First-principles data

Compound	Space group	System	Functional	Remark	Result
amorphous GaZnO_x (Ga/Zn = 2/1)	-	Ga atom (bonded to 3 O and 1 H; to 4 O without the defect; 1.60 Å from the defect) at an O vacancy holding one H (charge +1; as H on metal; the missing O was bonded to 3 Ga; nearest metals Ga at 1.6 Å, Ga at 2.2 Å, Ga at 2.7 Å, Zn at 3.2 Å and Ga at 3.5 Å)	LAK on r2SCAN geometries	such values missed their lab check; a learned potential made the glass	NQCC C_Q for Ga-71 20.6 MHz
β-Ga2O3 (C2/m) with Ti on 1.67% of the Ga sites (6.3×10²⁰ cm⁻³)	-	periodic array of neutral dopants, site beside 6 O, at the undoped r2SCAN lattice, no spin-orbit coupling	TASK on r2SCAN geometries	not checked against measurements	supercell magnetic moment per dopant atom 0.98 μ_B; atom-resolved magnetic moment M(Ti) 0.92 μ_B; local magnetic moment on the neighbors of Ti -0.10 μ_B
Si–O bond cleavage in the silicon oxynitride cluster model Si(OSiH3)2(NH2)-OSiH3 by H3PO4 in aqueous solution	-	extra explicit waters: 3, etchant: 1 M, mechanism: associative	ωB97M-V/SMD//B3LYP-D4	this method missed its lab check; no saddle was found, so a constrained structure stands in for it	relative electronic energy of transition state 2 (Si-O scission and H transfer, separated reactants as zero) -52.9 kJ/mol
amorphous Ga-Zn oxide (Ga:Zn = 1:1)	-	O atom (bonded to 2 Ga and 1 Zn; 2.84 Å from the defect) at interstitial H (charge -1; as a hydroxyl; nearest metals Ga at 2.4 Å, Zn at 2.5 Å, Zn at 2.5 Å, Ga at 2.8 Å and Ga at 3.0 Å)	r²SCAN	such values missed their lab check; a learned potential made the glass; metals trap two of the electrons	¹⁷O QCC (C_Q) 5.07 MHz; quadrupolar asymmetry 0.32
clean α-quartz SiO2(0001), reconstructed with Si–O–Si bridges	-	Cl atom (bonded to Al) of intact adsorbed AlMe2Cl, adsorbate coverage of 0.70 per nm²	r2SCAN+rVV10	-	bonded Cl–Al distance 2.14 Å; height z (z = 0 at the top heavy atom of the adsorbate-free surface) 2.7 Å
the reaction Ru(PhEt)(chd)* → Ru(cyclo[C(CHCH3)CHCHCHCHCH])(chd)* + H* on Ru(10-11)	-	PhEt: ethylbenzene, chd: 1,3-cyclohexadiene	harmonic transition-state theory on RPBE//rev-vdW-DF2	an adsorbed state has a lower form, perhaps behind a barrier	200 °C forward rate constant, log10(k/s⁻¹) 5.6; 300 °C forward rate constant, log10(k/s⁻¹) 6.9; 400 °C forward rate constant, log10(k/s⁻¹) 7.9
otherwise H-terminated Si(110)	-	reaction SiH2Cl2(g) → SiH2Cl* + Cl* (dissociative adsorption) at two top atoms that face each other across a trough (bare Si and bare Si), 1.25 nm² surface cell	r2SCAN+rVV10	not checked against measurements	adsorption energy prior to reaction, negative for binding -0.30 eV; reaction energy relative to the separated reactants -2.32 eV
aqueous-phase Si–N bond cleavage of Si(OSiH3)2(NH2)–NHSiH3 (silicon oxynitride cluster) by HF alongside H3PO4	-	1 M pre-complexed etchant, +3 explicit H2O, associative route	PBE0-D3(BJ)/SMD//B3LYP-D4	this method missed its lab check	ΔGRC relative to isolated reactants (T = 25 °C) -3.7 kJ/mol; Gibbs free energy of the first transition state (Si-O bond formation) relative to the separated reactants at 25 °C 9.7 kJ/mol; ΔG for forming the first intermediate, an adduct, from the separate reactants at 25 °C -20.9 kJ/mol; relative Gibbs energy of TS2 (2 H transfers, 25 °C, separated reactants = 0) -3.0 kJ/mol; second-intermediate free energy referenced to the free reactants (adduct, 25 °C) -27.8 kJ/mol; Gibbs energy at 25 °C of the third activated complex (formation of the Si–F bond and transfer of hydrogen) taking the separated reactants as zero 9.2 kJ/mol
carbon-doped InSb (F-43m) with a dopant concentration of 2.3×10²⁰ atoms/cm³ (1.56% of the antimony replaced)	-	periodic dopant array, charge state q = 0, cell fixed to the undoped r2SCAN+rVV10 lattice, no SOC	LAK on r2SCAN geometries	not checked against measurements	εv − εF 0.119 eV; Fermi level position below the conduction band minimum 0.329 eV
CO-precovered (7.8 nm⁻²), Si-terminated NiSi2(111) with adsorbed SiH3Cl	-	surface cell area 1.15 nm²	RPBE//rev-vdW-DF2	the same calculation in rev-vdW-DF2 missed its lab check on clean surfaces; the surface itself rearranges; the layer rearranges into a lower form than its reference; an adsorbed state may be short-lived; the layer has a lower arrangement that the search missed; the layer is metastable	ΔE_ads (negative for stable adsorption) 0.23 eV; change in adsorbate binding energy from the clean surface (positive = weakened, negative = strengthened) 0.08 eV
amorphous InGaZnO4 with 6.9 OH per nm²	-	band of the Ga-O stretch of OH bonded to Ga (the higher in wavenumber of 2 such; one mode per cell) at the reacting site before the step O-H* + HfCl4 → O-HfCl3* + HCl, 1.2 nm² cell	PBEsol	not checked against measurements; one small patch, and a learned potential made the glass	IIR per cell (E ⊥ surface) 21 km/mol
monoclinic hafnium dioxide	-	nearest-neighbor Ta_Hf–La_Hf pair, charge -1, spin 1/2, about C1 symmetry, nucleus: Hf with 7 O at 2.05 to 2.23 Å, 3.39 Å from the atom with the most spin	HSE06	hardly checked against measurements for such a metal; the isotropic part lacks core polarization	¹⁷⁷Hf A-tensor eigenvalue of smallest magnitude 20.7 MHz; ¹⁷⁷Hf A-tensor eigenvalue of intermediate magnitude 21.6 MHz; ¹⁷⁷Hf A-tensor eigenvalue of largest magnitude 22.2 MHz
monoclinic gallia	-	nearest-neighbor Ca_Ga–Al_Ga pair, charge 0, spin 1/2, on the Ga site with 6 O at a mean 2.00 Å and the Ga site with 6 O at a mean 2.00 Å, about C1 symmetry, nucleus: O with 1 Ga at 1.92 Å, 1 Al at 1.96 Å and 1 Ca at 2.32 Å, with the most spin	DD-PBE0 on HSE06 geometries	-	¹⁷O hyperfine coupling (Axx + Ayy + Azz)/3 -52.8 MHz; A_dip(¹⁷O) (A∥ = A_iso + 2A_dip) -127 MHz; ¹⁷O quadrupolar coupling constant CQ -14.2 MHz; N↑ − N↓ in the atom's Voronoi cell 0.848 electrons
reaction Pt(CH3)2(CO)2(g) → Pt(s) + 1/3 C2H2(g) + 2 CO(g) + 4/3 CH4(g)	-	-	r2SCAN+rVV10//rev-vdW-DF2	this method missed its lab check, putting depositions too far uphill	E_elec(products) − E_elec(reactants) 0.78 eV; reaction free energy at 200 °C with each gas at 1 bar -0.97 eV; reaction free energy at 300 °C with each gas at 1 bar -1.30 eV; reaction free energy at 400 °C with each gas at 1 bar -1.62 eV
Mo-O bond breaking by acid hydrolysis (H3O⁺, aqueous) in the MoO2(OH)-OMoO2OH cluster model of MoO3	-	hydrolytic pathway, 1 M etchant, 6 added explicit waters	LC-ωPBE-D3(BJ)/SMD//B3LYP-D4	this method missed its lab check; the change with temperature is unreliable; the metal has fewer neighbors than in many solids, so may react far more easily than its film; the metal may hold too few waters; ωB97M-V's barriers on metals are below measured ones; forms with a further bridge, which can be much lower, were left out	common logarithm of the transition-state theory (TST) rate per bond per second in 1 molar etchant at 80 °C 6.2; common logarithm of the transition-state theory (TST) rate per bond per second in 1 molar etchant at 160 °C 5.5
clean (100)-oriented TiN surface	-	surface Ti atom (bonded to 5 N, and to W of the adsorbate; level with the adsorbate-free surface's top heavy atom) beside the adsorbed product of the step W(CO)6 → W(CO)5* + CO*, adsorbate coverage of 0.86 per nm²	RPBE ΔSCF on r2SCAN+rVV10 geometries	its lab check passed, but had no case like this; the program warned about the relaxation's electronic state; the product may have lower forms	EB(Ti 2p3/2) − EB(substrate Ti 2p3/2) 0.22 eV
silicon-rich hydrogenated amorphous silicon nitride (SiN:H) with 13% H (modelled as Si52N56H16)	-	reaction Si-H + HBr → Si-Br + H2 of one molecule with one Si-H bond, at one 1.49 Å bond picked as typical, with the attacked Si bonded to 2 H and 2 N, and the leaving H to 1 Si	r2SCAN on r2SCAN+rVV10 geometries	the same calculation in r2SCAN+rVV10 missed its lab check on reaction energies; the glass is a bond-switching model	E(reacted glass) + E(gas-phase by-product) − E(pristine glass) − E(gas-phase reactant) -0.19 eV
elementary step AlI3* → AlI2* + I* on IrAl(110) (Al/Ir termination) precovered with 4.9 I nm⁻²	-	surface cell area 1.02 nm²	harmonic transition-state theory on r2SCAN+rVV10//rev-vdW-DF2	the same calculation in rev-vdW-DF2 missed its lab check on clean surfaces' barriers; may be too fast, as any rise to the separated fragments isn't counted	200 °C forward rate constant, log10(k/s⁻¹) 7.4; 300 °C forward rate constant, log10(k/s⁻¹) 8.3; 400 °C forward rate constant, log10(k/s⁻¹) 9.0
tetragonal perovskite barium titanium oxide	-	Li_Ba	r2SCAN with HSE06 band edges	the perfect host is probably unstable at 0 K; this method missed its lab check	upper limit of the stable charge-state range 1 e; lower end of the stable charge-state range -1 e
tetragonal strontium titanium oxide	I4/mcm	Re_Ti, charge +2, spin 1/2, about C1 symmetry, nucleus: O with 1 Re at 1.85 Å, 1 Ti at 2.16 Å and 2 Sr at 2.71 to 2.75 Å, 1.85 Å from the atom with the most spin	r2SCAN on HSE06 geometries	some of the distortion may be the host's own	¹⁷O quadrupolar coupling constant CQ -0.82 MHz; N↑ − N↓ in the atom's Voronoi cell -0.015 electrons
Ge grain-boundary diffusion in fcc Rh along the Σ5 (210)[001] symmetric tilt boundary	-	-	PBEsol	the same calculation in r2SCAN missed its lab check	substitutional germanium energy relative to the most stable germanium state there 0.00 eV; excess energy of the Ge_Rh–V_Rh defect complex over the most favorable Ge state there 1.25 eV; energy penalty for Ge as an interstitial or interstitialcy relative to its most stable state there 0.61 eV
quartz-type germanium oxide	-	erbium substitutional on germanium	HSE06	this charge state isn't settled	shortest Er–O separation, defect charge -1 2.09 Å; Δr(Er) from the lattice site, q = -1 0.23 Å
α-AlF3(01-12) at its fivefold-coordinated site	-	ligand transfer F* + NbCl5 → Cl* + NbFCl4, which hands Cl to a top Al atom (originally bonded to 5 F), 1.92 nm² surface cell	r2SCAN+rVV10	not checked against measurements; the ligand ends on another atom	E(separated products) − E(most strongly bound state found) 2.23 eV
monoclinic zirconium oxide	-	Cr_Zr, charge -1, spin 3/2, about C1 symmetry, nucleus: Cr with 6 O at 1.93 to 2.23 Å, part of the defect and with the most spin	r2SCAN on HSE06 geometries	not checked against measurements	⁵³Cr quadrupole coupling constant 6.39 MHz
titanium monocarbide	Fm-3m	vacancy-mediated migration of Fe, C-site substitutional–vacancy pair, vacancy also on the C site	r²SCAN	this method missed its lab check; a lower path may be missing	Ea for diffusion at constant cv 2.13 eV
reaction AlH(CH3)2* → AlH(CH3)* + CH3* on Al/Ni-terminated NiAl(110) precovered with 3.0 (EtCp) per nm²	-	surface cell area 1.64 nm²	harmonic transition-state theory on rev-vdW-DF2	this method missed its lab check on clean surfaces' barriers; the saddle has no imaginary mode on a rigid slab; any barrier to entering the layer is left out	log10(sr) at 300 °C, with sr the reactive sticking coefficient without blocking by the layer -0.5
tantalum monocarbide	Fm-3m	He_i, most favorable site, He coordination: 4 C + 4 Ta, reference state: He(g)	RPBE on rescaled r2SCAN geometries	not checked against measurements	heat of solution without zero-point correction 6.08 eV; dissolution energy with r2SCAN zero-point correction 6.22 eV
zinc blende aluminium antimonide	-	Mo_Al, within the relaxation time approximation at 300 K, 1 × 10^20 defects per cm^3, each with charge +1 and 2 unpaired electrons, no scattering by free carriers	PBEsol (partly with r2SCAN force constants) + T-matrix and Boltzmann transport	the same calculation in r2SCAN missed its lab check on dopants that give free carriers; the defect's scattering is probably a little low; leaves out scattering by the defect's spin or reorientation	vibrational frequency below which modes carry 50% of the phonon heat flux 1.0 THz; mean free path below which phonons carry 50% of the heat 480 nm
zircon-type ZrSiO4	-	Ru_i	r²SCAN	-	net atomic charge of Ru from Bader analysis, defect charge state -2 -0.88 e
perovskite-phase LaAlO3	-	film orientation: (111), biaxial strain: -2%, SG: C2/m, axes: pseudocubic, a ≤ b ≤ c	PBEsol	the same calculation in r2SCAN+rVV10 missed its lab check; r2SCAN+rVV10 missed a lab check of how strain shifts anatase's soft mode	soft-mode fraction of the ionic dielectric constant along b 0.16; fraction of the c-axis ionic permittivity due to the soft mode 0.16
Ti	P63/mmc	free-standing 1.11 nm thick (10-11) film, 10 atomic layers, both faces Ti-terminated and cut 0.37 Å above the next layer	r²SCAN	not checked against measurements; magnetic here, unlike the bulk, perhaps spuriously	per-atom excess energy E_exc vs. bulk (0 K) 0.381 eV atom⁻¹; energy relative to bulk, normalised to the nominal surface area (T = 0 K) 1.97 J/m²
the gas-phase protolysis SiF(CH3)3 + HF → SiF2(CH3)2 + CH4	-	-	ωB97M-V//ωB97X-D3(BJ)	this method missed its lab check on activation energies	enthalpy barrier at 298 K with respect to the free reactants on the singlet potential energy surface 118.2 kJ/mol